Calculated properties

Crystal & Space group & Case & Method & Remark & Result & experiment \\
\hline
InAlPSb & Pm & - & PBE & - & mean atomic volume 28.0 Å3/atom & - \\
MgCd3S2Te2 & R3m & (11-20) surface, 4.3 Å film & PBEsol & - & conduction band minimum below the vacuum level 3.55 eV & - \\
Fe2O3(0001) & R-3c & 8.9-Å-thick slab & WC & - & work function φ 3.36 eV & work function = 5.4 eV (α, single crystal, (0001) face, polished and annealed) \\
CaBeTiPb2 & P4/nmm & (100) surface, 6.7 Å film & r2SCAN & - & magnetic moment per atom 0.07 Bohr magnetons per atom & - \\
PtNi2 & Immm & (001) surface, 3.9 Å film & PBE & - & density of states N(E) averaged over approximately EF ± 0.2 eV 1.786 states/eV per atom; spin polarisation in the vicinity of the Fermi level -72.10 %; largest on-site spin moment 0.889 μ_B & - \\
Ta3Ge2Si4 & C2 & (001) surface, 13.3 Å film & r2SCAN+rVV10 & - & density of states N(E) averaged over approximately EF ± 0.2 eV 0.614 states/eV per atom & - \\
LiAlS2 & C2 & - & PBE+D3(BJ) & - & mean atomic volume 18.4 Å3/atom & - \\
CrOCl & - & neutral Cl vacancy in a sheet, 24-atom cell, from the pure elements & LDA & doubtful: it includes the strain energy of another functional's geometry & formation enthalpy 3.15 eV & - \\
Te5Se3 & I4/mmm & - & PBEsol & - & mean atomic volume 27.6 Å3/atom & - \\
FeBr3 & R-3 & 2D slab, layer count 2 & HSE06 & - & magnetic moment per atom 1.25 Bohr magnetons per atom & - \\
ordered Sn0.5Ge0.25Si0.25 & P3m1 & antimony dopant on a tin site (Sb_Sn) (site 3 of 4), 1/16 substitution & PBEsol & - & cell length a 4.264 angstrom; lattice parameter c 14.10 angstrom; mean dopant-site bond length (CN = 4) 2.754 angstrom; relative change in volume per atom 0.334 % & - \\
ordered In0.5Al0.5N(11-20) & P3m1 & 8.2-Å-thick slab & PBEsol+D3 & - & calculated Eg 1.06 eV & In0.5Al0.5N (alloy, wurtzite, P63mc): optical gap = 2.56 eV (film, sputtered on sapphire, degenerate n-type 10^20-10^21 cm-3, Burstein-Moss shifted) \\